the third transition state in the aqueous cleavage of the Si-O bond of SiF3-OSi(OH)3 (a cluster model of SiO2) by water, 3 further explicit waters, in pure water, associative path; at this point: H transfer; B3LYP-D4/C-PCM; interatomic distance r(Si-O) for the bond to the departing group 1.857 Å; absolute value of the imaginary frequency 566 cm⁻¹
third intermediate in the aqueous cleavage of the Si-O bond of Si(OSiH3)2(OCH3)-OSiH3 (a cluster model of SiO2) by water, 3 further explicit waters, in pure water, associative path; at this point: adduct; B3LYP-D4/C-PCM; interatomic distance r(Si-O) for the bond to the departing group 1.709 Å
second transition state in the aqueous cleavage of the Si-O bond of Si(OSiH3)2(CH3)-OSiH3 (a cluster model of a low-k organosilicate) by water (helped by H2SO4), 3 further explicit waters, etchant at 1 mol/L, its parts already together, associative path; at this point: Si-O breaks and H transfer; B3LYP-D4/C-PCM; interatomic distance r(Si-O) for the bond to the departing group 2.250 Å; absolute value of the imaginary frequency 76 cm⁻¹
second transition state in the aqueous cleavage of the Si-O bond of Si(OH)F2-OH by HF2⁻, 3 further explicit waters, etchant at 1 mol/L, associative path; at this point: Si-O forms and H transfer; B3LYP-D4/C-PCM; interatomic distance r(Si-O) for the bond to the departing group 1.740 Å; absolute value of the imaginary frequency 71 cm⁻¹; bond-forming Si–O distance 2.934 Å; entering group–reaction centre–leaving group angle 83 °
third intermediate in the aqueous cleavage of the Si-O bond of SiF3-OGe(OH)3 (a cluster model of SiGe's oxide) by F⁻, 3 further explicit waters, etchant at 1 mol/L, associative path; at this point: adduct; B3LYP-D4/C-PCM; interatomic distance r(Si-O) for the bond to the departing group 1.981 Å
the fifth transition state in the aqueous cleavage of the Si-O bond of SiF3-OSi(OH)3 (a cluster model of SiO2) by F⁻ with NH4⁺, 3 further explicit waters, etchant at 1 mol/L, its parts already together, associative path; at this point: Si-O breaks; B3LYP-D4/C-PCM; interatomic distance r(Si-O) for the bond to the departing group 2.654 Å; absolute value of the imaginary frequency 36 cm⁻¹
TS2 for H2SO4-assisted Si–O hydrolysis of Si(OH)F2-OSiH3 (SiO2 cluster model) in water, 3 further explicit waters, etchant at 1 mol/L, its parts already together, associative path; at this point: 2 H transfers; B3LYP-D4/C-PCM; interatomic distance r(Si-O) for the bond to the departing group 1.797 Å; absolute value of the imaginary frequency 180 cm⁻¹
third intermediate in the aqueous cleavage of the Si-O bond of SiF2-O in the ring SiF2O(SiH2O) (a cluster model of strained SiO2) by HF, 3 further explicit waters, etchant at 1 mol/L, associative path; at this point: adduct; B3LYP-D4/C-PCM; interatomic distance r(Si-O) for the bond to the departing group 2.007 Å